- reaction Ir(Me-amd)(CO)2* + H* → Ir(CO)2* + HMe-amd* on Ir(111), HMe-amd: N,N'-dimethylacetamidine, Me-amd: N,N'-dimethylacetamidinate: rev-vdW-DF2 (remark: this method missed its lab check; DFT didn't follow the whole path) activation barrier with respect to the separately adsorbed reactants 1.06 eV
- rhombohedral-stacked MoSe2 bilayer in the AbA BcB configuration, under a vertical pressure of 1 GPa, sites lettered from the bottom, anions in capitals: rev-vdW-DF2 (remark: not checked against measurements; sensitive to the choice of valence shells) d_int (distance between the layers' facing atomic planes) 3.037 angstrom